FeCoPdPtB4 (P1) (2:2 superlattice) was studied in LDA, where its average bond length from Pd to its 4 closest atoms equals 2.221 Å.